DFT (r2SCAN) predicts that ZnNiLa2 (space group Amm2) has a volume of 26 Å³ per atom.
PET-MAD-S 1.6 (machine-learned potential) gives AuTiZr2 (space group P4_2/mmc) a shear modulus (Hill average) of 53.50 GPa, a Young's modulus (Hill average) of 138.8 GPa, an elastic constant C11 of 208.2 GPa, an elastic constant C12 of 70.56 GPa, an elastic constant C13 of 66.11 GPa and an elastic constant C33 of 205.3 GPa.
hybrid DFT (HSE06) gives zeta-Ti4N3 a computed band gap of 0.0 eV.
DFT (r2SCAN) predicts that Rb2SrIn (space group P4/mmm) has a Drude plasma energy (mean over directions) of 3.729 eV, a Drude plasma energy (in the basal plane) of 3.984 eV, a Drude plasma energy (along c) of 3.158 eV, a resistivity times mean free path, ρλ (mean over directions) of 18.78 10⁻¹⁶ Ω m², a resistivity times mean free path, ρλ (in the basal plane) of 16.16 10⁻¹⁶ Ω m² and a resistivity times mean free path, ρλ (along c) of 27.80 10⁻¹⁶ Ω m².